Computed values

[r2SCAN] monoclinic Cr2TiTe2Se2 (No. 8), -1.5% strain along [100], no Poisson relaxation: near-Fermi-level density of states (DOS, window half-width ≈ 0.2 eV) = 0.325 states/eV per atom, degree of spin polarisation around E_F = 46.45 %, highest spin moment of any atom = 3.211 μ_B
[r2SCAN] hexagonal PuRhGa (No. 189) (remark: not the ground state): ΔH_f = -0.81 eV per atom